Calculated properties

Formula, Space group, Case, Method, Remark, Result
baddeleyite-type hafnium oxide, -, "nearest-neighbor Ti_Hf–Sc_Hf pair, charge 0, spin 1/2, about C1 symmetry, nucleus: O with 2 Hf at 2.15 to 2.23 Å and 1 Sc at 2.19 Å, with the most spin", HSE06, "a lower, rearranged state exists", p-orbital spin population in the atom's PAW sphere 0.647 electrons
alpha-quartz SiO2, P3221, "As on Si's site next to S on O's site, charge 0, spin 1/2, about C1 symmetry, nucleus: O with 2 Si at 1.61 Å, 6.27 Å from the atom with the most spin", HSE06, -, p-orbital spin population in the atom's PAW sphere 0.007 electrons
baddeleyite (zirconia), -, "nearest-neighbor Si_Zr–N_O pair, charge +2, spin 1/2, on the O site with 3 Zr at a mean 2.09 Å, about C1 symmetry, nucleus: O with 3 Zr at 2.05 to 2.13 Å, 2.66 Å from the atom with the most spin", HSE06, -, p-orbital spin population in the atom's PAW sphere 0.013 electrons
HfZrO4, Pc, "N on O's site next to Si on Hf's site, polar orthorhombic phase, Hf and Zr in alternate (001) planes, charge 0, spin 1/2, on the O site with 2 Hf and 1 Zr at a mean 2.11 Å, about C1 symmetry, nucleus: N with 1 Si at 1.83 Å, 1 Hf at 2.25 Å and 1 Zr at 2.32 Å, part of the defect and with the most spin", HSE06, this charge is never the stable one, p-orbital spin population in the atom's PAW sphere 0.540 electrons
alpha-quartz germanium dioxide, P3121, "nearest-neighbor V_O–V_Ge pair, charge +1, spin 1/2, about C1 symmetry, nucleus: O with 1 Ge at 1.77 Å, with the most spin", HSE06, -, p-orbital spin population in the atom's PAW sphere 0.749 electrons
magnesium oxide, -, "nearest-neighbor Sc_Mg–B_Mg pair, charge -1, spin 1/2, about Cs symmetry, nucleus: O with 5 Mg at 1.96 to 2.06 Å, 2.73 Å from the atom with the most spin, mean of 2 alike", HSE06, -, p-orbital spin population in the atom's PAW sphere 0.021 electrons
4H-silicon carbide, -, "nearest-neighbor O_C–C_Si pair, 4H polytype, charge +1, spin 1/2, on the hexagonal site of C and the quasi-cubic site of Si, about Cs symmetry, nucleus: O with 3 Si at 1.83 Å, part of the defect, 2.79 Å from the atom with the most spin", HSE06, -, p-orbital spin population in the atom's PAW sphere 0.005 electrons
rutile tin dioxide, P42/mnm, "nearest-neighbor F_O–Al_Sn pair, charge +1, spin 1/2, about Cs symmetry, nucleus: O with 1 Al at 1.93 Å and 2 Sn at 2.09 to 2.11 Å, 2.66 Å from the atom with the most spin, mean of 2 alike", HSE06, -, p-orbital spin population in the atom's PAW sphere 0.044 electrons
rutile titanium dioxide, P42/mnm, "nearest-neighbor V_O–Ga_Ti pair, charge +2, spin 1/2, about C1 symmetry, nucleus: Ti with 6 O at 1.80 to 2.18 Å, 2.18 Å from the atom with the most spin", HSE06, -, p-orbital spin population in the atom's PAW sphere -0.003 electrons; d-orbital spin population in the atom's PAW sphere -0.011 electrons
wurtzite GaN, P63mc, "Ca on Ga's site, charge 0, spin 1/2, about Cs symmetry, nucleus: N with 4 Ga at 1.93 to 1.96 Å, 2.89 Å from the atom with the most spin, mean of 2 alike", HSE06, -, p-orbital spin population in the atom's PAW sphere 0.044 electrons
cubic yttrium oxide, Ia-3, "Zn_Y center, charge +2, spin 3/2, on the Y site with 6 O at a mean 2.28 Å, about C3 symmetry, nucleus: O with 3 Y at 2.30 to 2.39 Å, with the most spin, mean of 3 alike", HSE06, "a lower, rearranged state exists; the ground state is unsure", p-orbital spin population in the atom's PAW sphere 0.663 electrons
boron nitride, F-43m, "nearest-neighbor Be_B–Be_B pair, charge -1, spin 1/2, about C2v symmetry, nucleus: N with 4 B at 1.55 to 1.57 Å, 2.47 Å from the atom with the most spin, mean of 4 alike", HSE06, -, p-orbital spin population in the atom's PAW sphere 0.024 electrons
α-Al2O3, R-3c, "Y on Al's site next to interstitial O, charge +2, spin 1, about C1 symmetry, nucleus: O with 3 Al at 1.90 to 2.17 Å, 1 O at 2.08 Å and 1 Y at 2.35 Å, 4.87 Å from the atom with the most spin", HSE06, -, p-orbital spin population in the atom's PAW sphere 0.492 electrons
HfSiO4, I41/amd, "Ti on Hf's site, charge +1, spin 1/2, about C1 symmetry, nucleus: O with 1 Si at 1.65 Å, 1 Ti at 2.08 Å and 1 Hf at 2.32 Å, 2.63 Å from the atom with the most spin", HSE06, -, p-orbital spin population in the atom's PAW sphere 0.021 electrons
beta-gallium oxide, C2/m, "nearest-neighbor Mg_Ga–Fe_Ga pair, charge 0, spin 2, on the Ga site with 6 O at a mean 2.00 Å and the Ga site with 6 O at a mean 2.00 Å, about C1 symmetry, nucleus: O with 3 Ga at 1.86 to 2.07 Å and 1 Fe at 2.10 Å, 2.1 Å from the atom with the most spin", HSE06, -, p-orbital spin population in the atom's PAW sphere 0.080 electrons
wurtzite AlN, P63mc, "C on N's site next to Mg on Al's site, charge 0, spin 1, about Cs symmetry, nucleus: N with 4 Al at 1.87 to 1.92 Å, 3.11 Å from the atom with the most spin, mean of 2 alike", HSE06, the ground state is unsure, p-orbital spin population in the atom's PAW sphere 0.045 electrons